Simulation summary

MnSc2S4 (space group C2/m) was studied in r2SCAN, where its one-dimensional r.m.s. amplitude of vibration of manganese atoms at 298 K equals 0.108 Å, its one-dimensional r.m.s. amplitude of vibration of scandium atoms at 298 K equals 0.085 Å and its one-dimensional r.m.s. amplitude of vibration of sulfur atoms at 298 K equals 0.085 Å.
BrGa3Li4O12Si3 (space group P-43n) (at 300 K) was studied in r2SCAN, where its median MFP of heat-carrying phonons equals 100 nm, its median vg of heat-carrying phonons equals 2.9 km s⁻¹ and its median relaxation time of heat-carrying phonons equals 29 ps.
CdHg2S3 (space group Cc) was studied in r2SCAN+rVV10 and r2SCAN, where its elastic stiffness C46 equals -6.7 GPa.
MoSe3TeW (space group P-6m2) (at 600 K) was studied in r2SCAN+rVV10, where its κ_lat equals 14 W/(m K), its κL (isotopically pure) equals 14 W/(m K), its lattice thermal conductivity of a polycrystal with 100 nm grains equals 8.3 W/(m K), its lattice thermal diffusivity equals 7.4 mm²/s, its isochoric heat capacity Cv equals 1.86 MJ/(m³ K) and its Cv-weighted anharmonic phonon linewidth as % of frequency equals 0.68.